When Ag2VO3F [P21/c] is calculated with r²SCAN shifted to the HSE06 gap, the refractive index extrapolated to infinite wavelength is 2.27, the ε_inf is 5.16, the RI at 589 nm is 2.41, the zero-frequency electronic birefringence Δn(0) is 0.069, the birefringence (λ = 589 nm) is 0.092 and the reciprocal dispersive power is 10.